First-principles data

According to HSE06, the Cu 2p3/2 core level of Cu3B7O13Cl (F-43c) has a binding energy EB (E_VBM = 0) of 929.32 eV.
According to r²SCAN, LiSr3As2H (Pnma) (T = 600 K) has a force from third-order IFCs as % of that from second-order IFCs at classical thermal displacements of 25, a four-phonon share of heat-carrying phonon scattering in per cent of 16 and a percentage of lattice thermal conductivity from wave-like tunnelling of 19.